Within PBEsol, the Ni_Ti^{×} defect in orthorhombic TiNiSi (pure-element reservoirs, 24-atom supercell) is found to have a defect formation energy of 1.97 eV.
The (11-20) face of Zr4CSb2As (space group P-3m1) (9.0 Å slab) was studied in HSE12s, where its calculated band gap equals 0.00 eV.
In3NSb2 (space group I-4m2) was studied in r2SCAN, where its density of states within about 0.2 eV of the Fermi level equals 0.205 states/eV per atom.
The Zn_Al defect (site 2 of 3) in FeAl6 (space group Cmcm) (1 out of 24) was studied in r2SCAN, where its lattice constant a equals 7.387 Å, its lattice constant b equals 6.380 Å, its lattice constant c equals 8.689 Å, its mean distance from the doped site to its 11 nearest neighbours equals 2.714 Å and its change in volume per atom equals -0.277 %.